Simulation summary

Calculations on interstitial F at the Σ5 (310)[001] symmetric tilt grain boundary in CsCl-type RuAl (1.18 solute atoms per nm²) with PBEsol + Landauer transport (remark: the same calculation in r2SCAN missed its lab check on pure metals' clean boundaries; may not be converged) yield an increase in resistance-area product over the clean boundary of 0.010 fΩ m², an areal resistance of 2.26 fΩ m², an average probability of electron reflection of 74.8 % and an areal Landauer conductance of 0.3313 ×10¹⁵ S/m².

With PBEsol + Landauer transport, we obtain for N guest atoms at the symmetric (11-23)[1-100] tilt boundary of hcp Ru (interstitial, 3.63 solute atoms per nm²) (remark: the same calculation in r2SCAN missed its lab check on pure metals' clean boundaries; may not be converged) an increase in resistance-area product over the clean boundary of -0.015 fΩ m², an areal resistance of 0.633 fΩ m², an average probability of electron reflection of 52.3 % and an areal Landauer conductance of 0.8263 ×10¹⁵ S/m².

Calculations on C interstitial at the asymmetric Σ33 (-2 -13 5)/(-3 -3 2) grain boundary in bcc Mo (misorientation angle 33.6°) (site ranked 2 of 76 from the most stable by a learned potential, 0.72 solute atoms per nm²) with r2SCAN + Landauer transport (remark: this method missed its lab check on pure metals' clean boundaries) yield an increase in resistance-area product over the clean boundary of 0.030 fΩ m², an areal resistance of 0.868 fΩ m², a mean electron reflectivity seen from the (-2 -13 5) grain of 51.7 %, a mean electron reflectivity seen from the (-3 -3 2) grain of 51.0 % and an areal Landauer conductance of 0.5911 ×10¹⁵ S/m².

Calculations on B substitutionals on Si sites at the (101) TB in C54 TiSi2 (2.49 solute atoms per nm², with a the shortest axis and c the longest) with LAK + Landauer transport (remark: the same calculation in r2SCAN missed its lab check on pure metals' clean boundaries; may not be converged) yield an increase in resistance-area product over the clean boundary of -0.038 fΩ m², an areal resistance of 0.926 fΩ m², an average probability of electron reflection of 37.5 % and an areal Landauer conductance of 0.4046 ×10¹⁵ S/m².

Calculations on O at the asymmetric Σ75 52.2° GB with planes (3 -4 0)/(2 -11 10) in face-centred cubic Rh (lowest arrangement found, 1.85 solute atoms per nm²) with LAK + Landauer transport (remark: the same calculation in r2SCAN missed its lab check on pure metals' clean boundaries; the solute changed the boundary's structure) yield an increase in resistance-area product over the clean boundary of 0.059 fΩ m², an areal resistance of 0.462 fΩ m², a mean electron reflectivity seen from the (3 -4 0) grain of 52.2 %, a mean electron reflectivity seen from the (2 -11 10) grain of 51.8 % and an areal Landauer conductance of 1.125 ×10¹⁵ S/m².

With PBEsol+SOC + Landauer transport, we obtain for Cl solute at the Ir Σ5(210)[001] STGB (fcc) (substituting for Ir, 6.05 solute atoms per nm²) (remark: the same calculation in r2SCAN missed its lab check on pure metals' clean boundaries) an increase in resistance-area product over the clean boundary of 0.323 fΩ m², an areal resistance of 0.822 fΩ m², an average probability of electron reflection of 61.7 % and an areal Landauer conductance of 0.7503 ×10¹⁵ S/m².

Calculations on Si at the Σ13 (320)[001] symmetric tilt grain boundary in fcc Cu (substituting for Cu, 4.34 solute atoms per nm²) with PBEsol + Landauer transport (remark: the same calculation in r2SCAN missed its lab check on pure metals' clean boundaries; may not be converged) yield an increase in resistance-area product over the clean boundary of 0.2 fΩ m², an areal resistance of 0.316 fΩ m², an average probability of electron reflection of 26.9 % and an areal Landauer conductance of 0.8521 ×10¹⁵ S/m².

Calculations on Mn substituting for Ni at the Σ3 (112)[1-10] symmetric tilt grain boundary in CsCl-type NiAl (2.49 solute atoms per nm²) with LDA + Landauer transport (remark: the same calculation in r2SCAN missed its lab check on pure metals' clean boundaries; what a magnetic solute adds depends strongly on the functional; may not be converged) yield an increase in resistance-area product over the clean boundary of 0.249 fΩ m², an areal resistance of 0.522 fΩ m², an average probability of electron reflection of 35.4 % and an areal Landauer conductance of 0.6788 ×10¹⁵ S/m².